mTASK predicts that Al2InP2As [#119] has a conduction-band effective mass of 0.34 mₑ. PBEsol predicts that NaKInGaF6 [F-43m] has a conduction-band effective mass of 0.70 mₑ. PBEsol+D3(BJ) predicts that Cu2BeBr2Cl2 [#42] has a conduction-band effective mass of 0.28 mₑ. r2SCAN gives beta-Sn3N4 [P63/m] a conduction-band effective mass of 0.11 mₑ. r2SCAN+D3(BJ) gives Al2Mg2O5 [#46] a conduction-band effective mass of 0.39 mₑ. optB86b-vdW predicts that ordered LiMg0.5Hg0.5F3 [#146] has a conduction-band effective mass of 0.63 mₑ. r2SCAN predicts that ordered AuSeI0.25Br0.75 [#1] has a conduction-band effective mass of 0.44 mₑ. HSE06 gives Ca2SrTeO6 [#148] a conduction-band effective mass of 0.45 mₑ.